Relaxed structures from a DFT study of these cases:
- an N vacancy with added H near the interface of Si3N4 on the polar faces of GaN
- an N vacancy near the interface of Si3N4 on the polar faces of GaN

They can include metastable forms and reference structures, such as a clean host or a free molecule. Learned potentials proposed many of the starting structures, and made any amorphous part.

A periodic cell (Ga75H22N145Si50, charge -2), relaxed in r2SCAN:
292
Lattice="11.4786 0 0 -0.4415 11.4701 0 -0.2932 -0.2245 23.9293" pbc="T T T"
H 7.227 10.308 0.003
N 10.164 1.22 0.419
N 0.036 6.625 0.528
N 9.183 4.401 0.668
N 1.681 0.426 0.821
N 6.987 1.961 0.772
N 3.836 2.708 0.827
N 0.76 3.559 0.825
N 6.133 4.974 0.754
N 3.053 5.771 0.844
N 2.159 8.853 0.823
N 10.533 9.629 0.771
N 4.304 11.079 0.762
N 8.298 7.354 0.909
N 5.255 8.072 0.88
N 7.41 10.4 0.991
Ga 8.732 2.49 1.249
Ga 10.131 7.834 1.345
Ga 9.227 10.97 1.312
Ga 6.527 0.274 1.447
Ga 3.366 0.893 1.448
Ga 0.396 1.67 1.358
Ga 5.69 3.164 1.407
Ga 10.946 4.87 1.418
Ga 4.744 6.255 1.411
Ga 1.78 7.024 1.366
Ga 0.832 10.18 1.386
Ga 2.579 4.083 1.462
Ga 7.848 5.559 1.455
Ga 6.99 8.612 1.55
Ga 3.907 9.333 1.487
N 0.342 1.741 3.331
N 8.779 2.509 3.262
N 10.954 4.833 3.335
N 1.677 7.09 3.345
N 10.091 7.848 3.304
N 9.205 10.94 3.287
N 6.516 0.2 3.393
N 3.457 0.948 3.396
N 5.637 3.26 3.36
N 2.554 4.004 3.402
N 7.86 5.552 3.372
N 4.795 6.316 3.377
N 3.89 9.366 3.403
N 0.798 10.124 3.356
N 6.983 8.616 3.451
Ga 1.664 0.45 3.995
Ga 10.073 1.24 3.99
Ga 6.999 2 3.965
Ga 3.883 2.735 4.028
Ga 0.784 3.511 4.005
Ga 9.198 4.269 3.986
Ga 6.086 5.03 4.015
Ga 3.003 5.809 3.993
Ga -0.069 6.602 4.018
Ga 8.336 7.339 4.016
Ga 2.101 8.861 4.027
Ga 10.512 9.649 3.979
Ga 7.443 10.432 4.005
Ga 5.209 8.085 4.051
Ga 4.327 11.159 4.053
N 6.984 1.997 5.933
N 9.199 4.282 5.939
N 10.504 9.653 5.938
N 1.662 0.462 5.967
N 10.07 1.229 5.955
N 3.876 2.748 5.978
N 0.782 3.521 5.963
N 6.086 5.037 5.955
N 2.989 5.813 5.957
N -0.091 6.591 5.964
N 8.316 7.35 5.955
N 5.195 8.102 5.983
N 2.099 8.878 5.977
N 7.431 10.424 5.955
N 4.318 11.167 5.996
Ga 6.536 0.219 6.6
Ga 3.418 0.971 6.628
Ga 0.352 1.741 6.633
Ga 8.743 2.5 6.59
Ga 5.648 3.249 6.596
Ga 2.549 4.028 6.609
Ga 10.958 4.806 6.615
Ga 7.858 5.554 6.557
Ga 4.755 6.306 6.596
Ga 1.675 7.092 6.619
Ga 10.078 7.884 6.608
Ga 6.973 8.636 6.565
Ga 3.863 9.379 6.611
Ga 0.777 10.157 6.639
Ga 9.195 10.918 6.618
N 8.732 2.513 8.546
N 5.633 3.247 8.55
N 7.842 5.564 8.49
N 4.748 6.3 8.543
N 6.947 8.648 8.503
N 6.514 0.213 8.563
N 3.408 0.976 8.588
N 0.356 1.749 8.611
N 2.545 4.027 8.571
N 10.966 4.831 8.581
N 1.663 7.1 8.573
N 10.063 7.92 8.557
N 3.849 9.374 8.552
N 0.772 10.158 8.622
N 9.189 10.92 8.586
Ga 9.178 4.318 9.133
Ga 8.281 7.364 9.088
Ga 5.19 8.096 9.127
Ga 10.056 1.241 9.206
Ga 6.968 1.995 9.194
Ga 3.866 2.759 9.223
Ga 6.092 5.03 9.153
Ga 2.975 5.809 9.203
Ga -0.117 6.651 9.222
Ga 2.097 8.874 9.239
Ga 7.412 10.412 9.178
Ga 4.288 11.156 9.176
Ga 1.665 0.457 9.301
Ga 0.798 3.535 9.261
Ga 10.5 9.673 9.33
N 8.225 7.374 10.972
N 10.031 1.268 11.149
N 9.179 4.369 11.063
N 6.099 4.997 11.106
N 2.963 5.806 11.148
N 5.174 8.059 11.061
N 7.4 10.411 11.143
N 4.249 11.113 11.125
N 6.977 1.98 11.169
N 3.87 2.763 11.19
N -0.16 6.736 11.18
N 2.114 8.847 11.204
N 1.683 0.443 11.315
N 0.792 3.558 11.27
N 10.498 9.739 11.403
Ga 6.459 0.167 11.707
Ga 8.753 2.599 11.712
Ga 10.935 4.922 11.669
Ga 7.83 5.635 11.689
Ga 4.756 6.266 11.702
Ga 6.921 8.609 11.659
Ga 5.649 3.237 11.779
Ga 1.651 7.069 11.835
Ga 3.897 9.304 11.758
Ga 3.468 0.978 11.857
Ga 0.311 1.736 11.872
Ga 2.577 4.061 11.934
Ga 9.849 7.959 11.945
Ga 9.089 11.026 11.877
Ga 0.885 10.102 12.028
H 0.14 1.566 13.414
N 6.097 -0.052 13.535
H 4.008 1.229 13.556
N 8.96 3.015 13.57
N 10.835 5.28 13.629
N 8.121 5.844 13.607
N 4.991 6.111 13.604
N 6.888 8.327 13.554
N 5.6 3.184 13.833
N 2.972 4.224 13.809
N 1.675 6.997 13.795
N 4.092 8.711 13.77
N 9.01 0.037 13.938
Si 8.393 7.554 13.925
H -0.007 4.557 14.019
H 10.83 7.962 14.028
N 1.573 9.743 13.992
H 6.572 3.398 14.074
Si 9.166 4.645 14.101
H 4.342 9.653 14.114
Si 5.482 7.61 14.196
Si 4.578 4.638 14.338
H 0.444 2.668 14.429
Si 0.097 6.765 14.396
Si 5.463 1.293 14.485
Si 2.485 8.328 14.505
H 9.312 11.009 14.469
Si 6.944 11.213 14.613
Si 8.802 1.752 14.707
N 0.565 3.393 15.148
N 7.207 1.401 15.237
Si 2.205 3.86 15.273
Si 0.929 10.569 15.263
N 1.539 0.785 15.494
N 8.604 7.942 15.707
N 10.701 10.616 15.676
N 9.232 4.36 15.764
N 4.647 0.388 15.923
N 10.091 1.83 15.904
N 3.397 2.693 15.856
N 5.759 7.631 15.907
N 6.62 10.177 15.912
N 4.741 4.8 16.077
N -0.282 6.718 16.085
Si 10.624 3.447 16.167
N 2.868 8.021 16.203
Si -0.1 0.789 16.254
Si 3.038 1.132 16.294
H 9.11 5.14 16.398
N 1.992 5.202 16.424
Si 7.123 8.591 16.371
Si 9.867 7.573 16.844
Si 4.449 7.904 16.925
N 1.338 10.024 16.915
Si 5.297 10.837 16.914
H 6.423 1.999 17.012
Si 4.574 3.306 16.969
Si 3.501 5.364 17.199
Si 0.554 5.674 17.216
Si -0.321 10.191 17.301
N -0.383 4.155 17.629
Si 2.561 9.142 17.609
N 4.308 9.543 17.568
N 5.73 2.32 17.698
H 6.837 6.019 17.803
N 2.594 1.336 17.933
N 10.36 8.888 17.923
N -0.129 0.309 17.986
N 9.418 6.431 18.044
N 4.125 6.66 18.105
N 7.161 8.741 18.107
N 6.899 0.099 18.161
N 3.546 3.973 18.197
H 2.045 0.604 18.354
H 8.761 2.103 18.614
N 0.645 6.697 18.623
Si 7.953 5.973 18.76
Si 2.696 2.717 18.932
Si 7.417 10.334 18.852
Si 5.959 1.252 19.133
N 9.64 2.172 19.123
Si 10.071 3.848 19.058
N 8.372 4.41 19.312
N 2.138 8.819 19.337
Si 10.386 0.663 19.411
Si 10.58 6.485 19.355
N 9.017 10.641 19.486
Si 10.145 9.267 19.624
Si 6.537 8.107 19.682
Si 4.313 6.253 19.827
N 5.006 -0.074 19.934
N 1.314 3.014 19.951
Si 1.636 7.244 19.965
N 3.821 2.288 20.127
N 10.929 4.95 20.072
N 5.456 4.88 20.162
N 7.526 6.839 20.214
N 6.422 2.459 20.35
N 2.604 5.841 20.284
N 9.924 7.745 20.299
N 4.934 7.905 20.258
N 6.668 9.732 20.283
Si 7.132 4.029 20.423
N 2.166 0.299 20.501
Si 1.134 4.632 20.612
N 0.001 9.867 20.58
Si 1.747 10.044 20.574
Si 3.801 0.724 20.786
Si 4.918 3.345 20.75
Si 4.811 9.722 20.781
Si 1.15 1.581 21.043
N 11.013 0.918 21.113
H -0.363 10.68 21.095
Si 8.715 7.348 21.453
H 0.191 8.218 21.524
N 0.73 7.353 21.568
N 3.168 9.861 21.657
Si 7.284 10.078 21.892
N 8.383 0.267 22.114
N 7.378 4.291 22.158
N 0.782 4.813 22.313
N 9.56 6.011 22.345
N 8.224 8.727 22.288
N 4.535 3.619 22.404
N 5.555 10.138 22.376
H 7.584 0.802 22.477
N 4.097 0.924 22.461
Si 9.824 1.238 22.495
N 1.689 2.289 22.522
N 10.132 3.019 22.499
H 5.508 6.101 22.546
Si -0.149 6.226 22.653
Si 8.98 4.381 22.829
Si 5.8 4.707 22.94
Si 4.073 10.812 22.949
Si 3.44 2.391 23.039
Si 0.387 3.334 23.037
H 1.919 8.624 23.73
H 10.175 9.393 23.679
H 7.95 7.28 23.827
H 4.997 7.898 23.789

A periodic cell (Ga75H22N145Si50, charge -1, net moment 1 μB), relaxed in r2SCAN:
292
Lattice="11.4786 0 0 -0.4415 11.4701 0 -0.2932 -0.2245 23.9293" pbc="T T T"
H 7.247 10.296 0.011
N 10.165 1.224 0.431
N 0.036 6.628 0.531
N 9.184 4.403 0.673
N 1.686 0.426 0.829
N 6.993 1.959 0.783
N 3.839 2.71 0.834
N 0.763 3.563 0.829
N 6.136 4.975 0.76
N 2.165 8.853 0.83
N 10.539 9.63 0.78
N 4.306 11.082 0.771
N 3.057 5.771 0.852
N 8.305 7.354 0.917
N 5.263 8.072 0.89
N 7.419 10.398 1
Ga 8.737 2.492 1.255
Ga 9.234 10.968 1.321
Ga 6.533 0.269 1.449
Ga 0.403 1.672 1.362
Ga 5.695 3.164 1.41
Ga 10.95 4.871 1.42
Ga 4.749 6.255 1.417
Ga 1.784 7.024 1.369
Ga 10.136 7.835 1.351
Ga 0.839 10.179 1.393
Ga 3.371 0.894 1.455
Ga 2.583 4.083 1.468
Ga 7.851 5.559 1.461
Ga 3.914 9.332 1.493
Ga 6.998 8.61 1.558
N 0.352 1.735 3.337
N 8.792 2.5 3.269
N 10.963 4.827 3.338
N 10.102 7.842 3.31
N 9.217 10.931 3.297
N 6.529 0.191 3.398
N 3.467 0.941 3.403
N 5.649 3.253 3.365
N 2.563 3.998 3.408
N 7.872 5.545 3.378
N 4.807 6.31 3.383
N 1.686 7.084 3.35
N 3.901 9.359 3.411
N 0.809 10.118 3.363
N 6.997 8.608 3.46
Ga 1.675 0.442 4
Ga 10.086 1.229 3.997
Ga 7.009 1.99 3.966
Ga 3.895 2.728 4.03
Ga 0.795 3.503 4.008
Ga 9.208 4.262 3.99
Ga 6.098 5.024 4.02
Ga 3.015 5.803 3.993
Ga -0.059 6.596 4.023
Ga 8.348 7.331 4.023
Ga 2.112 8.855 4.033
Ga 10.525 9.64 3.988
Ga 7.455 10.423 4.014
Ga 5.223 8.078 4.059
Ga 4.339 11.151 4.058
N 7 1.981 5.933
N 9.211 4.268 5.941
N 10.52 9.636 5.948
N 1.676 0.444 5.973
N 10.085 1.21 5.963
N 3.893 2.734 5.979
N 0.797 3.504 5.965
N 6.104 5.026 5.958
N 3.006 5.802 5.956
N -0.077 6.577 5.968
N 8.336 7.338 5.961
N 5.215 8.091 5.99
N 2.113 8.867 5.983
N 7.45 10.409 5.966
N 4.333 11.153 6.001
Ga 6.552 0.201 6.602
Ga 3.434 0.956 6.627
Ga 0.369 1.722 6.635
Ga 8.758 2.484 6.59
Ga 5.665 3.237 6.593
Ga 2.568 4.017 6.603
Ga 10.972 4.791 6.615
Ga 7.876 5.546 6.566
Ga 4.772 6.294 6.598
Ga 1.69 7.079 6.62
Ga 10.095 7.868 6.623
Ga 6.995 8.618 6.581
Ga 3.879 9.364 6.616
Ga 9.213 10.898 6.633
Ga 0.79 10.14 6.653
N 8.751 2.485 8.543
N 5.655 3.23 8.545
N 7.865 5.555 8.497
N 4.771 6.283 8.541
N 6.98 8.623 8.519
N 6.533 0.19 8.564
N 3.426 0.957 8.587
N 0.377 1.718 8.613
N 2.569 4.011 8.562
N 10.984 4.8 8.575
N 1.685 7.082 8.566
N 10.092 7.895 8.569
N 3.869 9.353 8.556
N 0.785 10.135 8.639
N 9.215 10.891 8.604
Ga 9.19 4.294 9.127
Ga 8.322 7.347 9.145
Ga 5.217 8.078 9.132
Ga 10.074 1.217 9.211
Ga 6.984 1.973 9.187
Ga 3.888 2.741 9.211
Ga 0.824 3.507 9.235
Ga 6.114 5.016 9.152
Ga 2.996 5.797 9.198
Ga -0.089 6.622 9.238
Ga 2.116 8.85 9.247
Ga 7.432 10.389 9.188
Ga 4.305 11.134 9.175
Ga 1.69 0.431 9.305
Ga 10.517 9.632 9.365
N 8.308 7.371 11.03
N 9.184 4.332 11.051
N 6.119 4.979 11.104
N 2.998 5.791 11.138
N 5.207 8.047 11.062
N 4.263 11.092 11.12
N 10.05 1.247 11.16
N 6.984 1.955 11.16
N 3.895 2.744 11.174
N 0.841 3.498 11.241
N -0.099 6.656 11.169
N 2.132 8.827 11.208
N 7.417 10.397 11.153
N 1.716 0.421 11.317
N 10.533 9.734 11.452
Ga 10.977 4.828 11.615
Ga 6.47 0.147 11.704
Ga 8.756 2.573 11.703
Ga 7.85 5.638 11.683
Ga 4.784 6.256 11.696
Ga 6.97 8.582 11.671
Ga 5.667 3.22 11.765
Ga 1.676 7.039 11.849
Ga 3.918 9.28 11.753
Ga 3.498 0.965 11.854
Ga 0.34 1.702 11.859
Ga 2.61 4.047 11.897
Ga 9.102 11.002 11.886
Ga 0.919 10.086 12.045
Ga 9.997 8.008 12.227
H 10.136 6.068 13.073
H 0.173 1.583 13.412
N 6.087 -0.032 13.535
H 3.922 1.183 13.49
N 10.638 5.302 13.519
N 8.875 2.981 13.571
N 8.004 5.832 13.634
N 4.982 6.115 13.6
N 6.839 8.36 13.572
N 5.584 3.147 13.85
N 2.982 4.227 13.776
N 1.702 7.009 13.812
N 4.079 8.73 13.771
N 9.001 0.02 13.951
Si 8.319 7.556 13.958
N 1.579 9.791 14
H 6.56 3.36 14.079
Si 9.054 4.611 14.091
H 4.345 9.669 14.108
Si 5.448 7.618 14.202
H 0.41 2.716 14.342
H 0.243 4.338 14.305
Si 4.582 4.644 14.329
Si 0.026 7.055 14.263
Si 5.504 1.302 14.511
Si 2.481 8.351 14.508
H 9.3 10.99 14.486
Si 6.931 11.181 14.613
Si 8.782 1.723 14.705
N 0.494 3.556 14.955
Si 2.234 3.915 15.245
N 7.203 1.372 15.266
Si 0.906 10.616 15.258
N 1.49 0.848 15.498
N 8.55 7.95 15.725
N 10.68 10.639 15.683
N 9.152 4.371 15.763
N 4.625 0.428 15.907
N 10.109 1.871 15.872
N 3.341 2.718 15.861
N 5.719 7.635 15.915
N 6.586 10.177 15.922
N -0.311 6.81 16.009
N 4.711 4.805 16.07
Si 10.543 3.497 16.158
N 2.838 8.052 16.215
Si -0.131 0.8 16.282
Si 3.005 1.154 16.295
N 1.975 5.23 16.387
H 9.045 5.182 16.362
Si 7.08 8.592 16.388
Si 9.841 7.605 16.826
Si 4.417 7.929 16.933
N 1.33 10.08 16.911
Si 5.279 10.862 16.917
H 6.404 2.027 17.025
Si 4.54 3.322 16.974
Si 0.534 5.759 17.142
Si 3.475 5.387 17.196
Si -0.332 10.205 17.307
N -0.376 4.186 17.579
Si 2.541 9.179 17.608
N 4.284 9.576 17.567
N 5.695 2.336 17.7
H 6.83 6.035 17.796
N 2.587 1.348 17.938
N 10.338 8.911 17.922
N -0.151 0.325 17.995
N 9.415 6.444 18.023
N 4.099 6.677 18.106
N 7.132 8.753 18.118
N 6.878 0.118 18.163
N 3.509 3.994 18.193
H 2.078 0.6 18.381
N 0.636 6.732 18.584
H 8.711 2.138 18.716
Si 7.949 5.992 18.75
Si 2.68 2.731 18.939
Si 7.393 10.349 18.857
Si 10.071 3.873 19.037
Si 5.934 1.266 19.14
N 9.646 2.199 19.109
N 8.369 4.428 19.304
Si 10.578 6.509 19.329
N 2.121 8.843 19.332
Si 10.367 0.679 19.421
N 8.995 10.66 19.491
Si 10.126 9.284 19.625
Si 6.522 8.116 19.691
Si 4.296 6.265 19.828
N 4.992 -0.063 19.941
Si 1.622 7.261 19.946
N 1.298 3.023 19.954
N 10.936 4.973 20.043
N 3.817 2.299 20.125
N 5.442 4.892 20.16
N 7.517 6.847 20.21
N 6.418 2.476 20.345
N 2.583 5.853 20.274
N 9.912 7.755 20.287
N 4.917 7.914 20.262
N 6.652 9.744 20.29
Si 7.125 4.05 20.419
N 2.154 0.312 20.504
Si 1.128 4.648 20.606
N -0.016 9.881 20.581
Si 1.731 10.056 20.58
Si 3.789 0.735 20.793
Si 4.912 3.357 20.753
Si 4.797 9.731 20.789
Si 1.138 1.591 21.049
N 10.999 0.927 21.123
H -0.38 10.692 21.099
Si 8.709 7.356 21.448
H 0.173 8.225 21.512
N 0.715 7.363 21.555
N 3.155 9.871 21.663
Si 7.274 10.085 21.897
N 8.374 0.275 22.128
N 7.374 4.302 22.157
N 0.772 4.822 22.308
N 9.557 6.018 22.342
N 8.218 8.734 22.287
N 4.532 3.626 22.409
N 5.545 10.142 22.384
H 7.577 0.806 22.502
N 4.09 0.931 22.467
Si 9.815 1.246 22.505
N 1.685 2.298 22.527
N 10.129 3.026 22.506
H 5.503 6.109 22.555
Si -0.155 6.235 22.649
Si 8.977 4.388 22.831
Si 5.798 4.714 22.944
Si 3.437 2.398 23.045
Si 0.385 3.345 23.039
Si 4.065 10.819 22.955
H 1.926 8.627 23.737
H 10.181 9.393 23.687
H 7.958 7.278 23.835
H 5.006 7.9 23.799

A periodic cell (Ga75H22N145Si50, charge -1, net moment 1 μB), relaxed in r2SCAN:
292
Lattice="11.4786 0 0 -0.4415 11.4701 0 -0.2932 -0.2245 23.9293" pbc="T T T"
H 7.231 10.309 0.007
N 10.162 1.224 0.429
N 0.034 6.625 0.536
N 9.184 4.401 0.674
N 1.681 0.427 0.83
N 6.989 1.962 0.783
N 3.837 2.709 0.831
N 0.761 3.56 0.83
N 6.132 4.976 0.758
N 2.159 8.853 0.827
N 10.533 9.631 0.777
N 4.305 11.081 0.766
N 3.052 5.772 0.854
N 8.299 7.354 0.915
N 5.256 8.074 0.885
N 7.412 10.401 0.996
Ga 8.734 2.493 1.25
Ga 10.131 7.836 1.347
Ga 9.227 10.97 1.314
Ga 6.527 0.273 1.447
Ga 3.367 0.894 1.449
Ga 0.397 1.673 1.361
Ga 5.69 3.166 1.408
Ga 10.948 4.87 1.419
Ga 4.745 6.256 1.411
Ga 1.78 7.026 1.369
Ga 0.833 10.18 1.388
Ga 2.58 4.082 1.465
Ga 7.846 5.559 1.456
Ga 3.908 9.334 1.489
Ga 6.991 8.613 1.551
N 0.343 1.742 3.336
N 8.783 2.507 3.266
N 10.956 4.833 3.337
N 1.678 7.091 3.35
N 10.092 7.848 3.307
N 9.207 10.94 3.291
N 6.518 0.2 3.396
N 3.458 0.948 3.399
N 5.639 3.26 3.363
N 2.555 4.004 3.406
N 7.862 5.551 3.375
N 4.797 6.316 3.379
N 3.89 9.366 3.406
N 0.799 10.125 3.36
N 6.986 8.615 3.454
Ga 1.666 0.451 3.995
Ga 10.076 1.239 3.993
Ga 7 1.999 3.962
Ga 3.885 2.735 4.028
Ga 0.786 3.511 4.006
Ga 9.2 4.269 3.985
Ga 6.087 5.03 4.015
Ga 3.005 5.809 3.991
Ga -0.068 6.603 4.019
Ga 8.337 7.338 4.015
Ga 2.102 8.862 4.028
Ga 10.514 9.649 3.979
Ga 7.443 10.432 4.005
Ga 5.211 8.085 4.051
Ga 4.328 11.159 4.054
N 6.986 1.995 5.932
N 9.2 4.281 5.938
N 10.505 9.652 5.94
N 1.663 0.461 5.969
N 10.073 1.228 5.959
N 3.878 2.747 5.979
N 0.783 3.52 5.965
N 6.088 5.036 5.955
N 2.99 5.813 5.956
N -0.091 6.59 5.965
N 8.318 7.349 5.955
N 5.197 8.101 5.983
N 2.099 8.878 5.98
N 7.434 10.424 5.955
N 4.319 11.166 5.997
Ga 6.537 0.217 6.598
Ga 3.42 0.97 6.626
Ga 0.356 1.74 6.635
Ga 8.744 2.499 6.588
Ga 5.649 3.248 6.593
Ga 2.551 4.028 6.607
Ga 10.959 4.806 6.614
Ga 7.859 5.553 6.555
Ga 4.757 6.305 6.594
Ga 1.676 7.091 6.618
Ga 10.079 7.884 6.607
Ga 6.974 8.635 6.563
Ga 3.865 9.378 6.61
Ga 0.778 10.157 6.64
Ga 9.196 10.916 6.619
N 8.735 2.51 8.544
N 5.635 3.244 8.547
N 7.844 5.561 8.487
N 4.75 6.296 8.54
N 6.949 8.647 8.5
N 6.516 0.21 8.561
N 3.411 0.974 8.586
N 0.362 1.745 8.614
N 2.546 4.026 8.567
N 10.969 4.828 8.578
N 1.664 7.098 8.571
N 10.065 7.918 8.556
N 3.851 9.371 8.551
N 0.773 10.157 8.623
N 9.191 10.917 8.585
Ga 9.18 4.316 9.131
Ga 8.283 7.361 9.086
Ga 5.192 8.092 9.123
Ga 10.059 1.24 9.205
Ga 6.97 1.993 9.19
Ga 3.867 2.757 9.218
Ga 6.094 5.028 9.151
Ga 2.976 5.808 9.201
Ga -0.115 6.648 9.221
Ga 2.099 8.871 9.236
Ga 7.414 10.409 9.177
Ga 4.289 11.153 9.174
Ga 1.673 0.454 9.302
Ga 0.801 3.534 9.259
Ga 10.502 9.67 9.329
N 8.226 7.372 10.969
N 10.035 1.266 11.147
N 9.181 4.366 11.059
N 6.099 4.991 11.105
N 2.964 5.806 11.144
N 5.175 8.055 11.056
N 7.4 10.409 11.142
N 4.25 11.109 11.119
N 6.978 1.978 11.164
N 3.867 2.762 11.18
N -0.159 6.733 11.176
N 2.114 8.846 11.2
N 1.692 0.44 11.31
N 0.793 3.556 11.265
N 10.5 9.738 11.397
Ga 6.458 0.168 11.703
Ga 8.756 2.597 11.71
Ga 10.935 4.92 11.67
Ga 7.831 5.633 11.687
Ga 4.757 6.262 11.701
Ga 6.921 8.605 11.656
Ga 5.644 3.229 11.769
Ga 1.651 7.068 11.834
Ga 3.899 9.299 11.753
Ga 3.475 0.978 11.864
Ga 0.317 1.734 11.869
Ga 2.578 4.062 11.93
Ga 9.85 7.956 11.946
Ga 9.09 11.025 11.874
Ga 0.887 10.1 12.025
H 0.162 1.552 13.41
N 6.098 -0.023 13.535
H 3.9 1.17 13.48
N 6.885 8.327 13.549
N 8.959 3.013 13.566
N 10.834 5.279 13.626
N 8.121 5.844 13.602
N 4.996 6.101 13.6
N 5.584 3.148 13.844
N 2.965 4.227 13.804
N 1.672 7 13.79
N 4.09 8.71 13.761
N 9.018 0.031 13.928
Si 8.39 7.554 13.925
H -0.01 4.555 14.02
H 10.83 7.96 14.025
N 1.567 9.749 13.979
H 6.559 3.374 14.072
Si 9.165 4.644 14.1
H 4.341 9.648 14.113
Si 5.48 7.605 14.194
Si 4.567 4.635 14.343
H 0.444 2.667 14.433
Si 0.096 6.764 14.396
Si 5.528 1.313 14.522
Si 2.481 8.331 14.499
H 9.318 11.005 14.465
Si 6.954 11.203 14.605
Si 8.817 1.75 14.704
N 0.56 3.397 15.146
N 7.228 1.396 15.246
Si 2.199 3.867 15.272
Si 0.924 10.572 15.257
N 1.538 0.787 15.492
N 8.601 7.941 15.704
N 10.696 10.62 15.673
N 9.229 4.358 15.762
N 4.658 0.414 15.905
N 10.095 1.831 15.902
N 3.393 2.702 15.852
N 5.756 7.634 15.903
N 6.621 10.177 15.905
N 4.737 4.803 16.077
N -0.285 6.719 16.084
Si 10.622 3.45 16.169
N 2.865 8.025 16.195
Si -0.098 0.79 16.259
Si 3.035 1.142 16.287
H 9.1 5.136 16.398
N 1.988 5.208 16.419
Si 7.122 8.59 16.371
Si 9.864 7.572 16.844
Si 4.445 7.91 16.92
N 1.333 10.021 16.905
Si 5.302 10.844 16.909
H 6.434 2.018 17.03
Si 4.568 3.312 16.973
Si 3.496 5.37 17.199
Si 0.552 5.677 17.217
Si -0.325 10.19 17.299
N 11.095 4.157 17.63
Si 2.557 9.146 17.605
N 4.301 9.555 17.553
N 5.726 2.328 17.704
H 6.834 6.02 17.806
N 2.6 1.337 17.929
N 10.354 8.888 17.921
N -0.128 0.309 17.987
N 9.415 6.431 18.044
N 4.12 6.667 18.103
N 7.156 8.744 18.106
N 6.895 0.103 18.159
N 3.538 3.978 18.197
H 2.055 0.601 18.35
H 8.756 2.105 18.633
N 0.641 6.701 18.623
Si 7.95 5.974 18.762
Si 2.695 2.718 18.933
Si 7.414 10.337 18.852
Si 5.953 1.254 19.138
N 9.642 2.173 19.127
Si 10.071 3.85 19.061
N 8.372 4.411 19.316
N 2.137 8.823 19.335
Si 10.385 0.663 19.414
Si 10.577 6.486 19.355
N 9.015 10.642 19.486
Si 10.143 9.268 19.623
Si 6.535 8.109 19.683
Si 4.31 6.257 19.828
N 5.005 -0.075 19.937
N 1.315 3.015 19.956
Si 1.634 7.248 19.965
N 3.825 2.287 20.124
N 10.929 4.952 20.075
N 5.454 4.882 20.164
N 7.524 6.841 20.215
N 2.602 5.845 20.285
N 9.922 7.746 20.3
N 4.931 7.909 20.256
N 6.667 9.735 20.284
N 6.422 2.46 20.355
Si 7.131 4.031 20.426
N 2.165 0.302 20.502
Si 1.135 4.635 20.613
N -0.001 9.868 20.579
Si 1.745 10.046 20.573
Si 3.8 0.724 20.788
Si 4.917 3.347 20.752
Si 4.809 9.722 20.784
Si 1.149 1.582 21.047
N 11.011 0.918 21.122
H -0.366 10.678 21.097
Si 8.713 7.35 21.454
H 0.187 8.22 21.526
N 0.727 7.356 21.573
N 3.166 9.863 21.659
Si 7.283 10.077 21.893
N 8.383 0.267 22.121
N 7.377 4.293 22.163
N 0.782 4.815 22.317
N 8.223 8.728 22.294
N 4.534 3.621 22.407
N 9.559 6.013 22.351
N 5.555 10.137 22.38
H 7.581 0.804 22.474
N 4.096 0.925 22.464
Si 9.82 1.242 22.496
N 1.688 2.289 22.529
N 10.131 3.02 22.507
H 5.507 6.106 22.551
Si -0.151 6.227 22.654
Si 8.979 4.383 22.832
Si 5.798 4.711 22.94
Si 4.072 10.813 22.949
Si 3.44 2.392 23.041
Si 0.388 3.337 23.04
H 1.919 8.625 23.735
H 10.173 9.392 23.684
H 7.953 7.281 23.833
H 4.998 7.901 23.794
